Within PBE+D3(BJ), Na2In2O3Se (Imm2, #44) is found to have a mean atomic volume of 16.5 Å³/atom. Within DFT (PBEsol), GaAlP2 (P3m1, #156) (remark: without LO-TO splitting) is found to have a highest Γ-point phonon frequency of 436 cm⁻¹.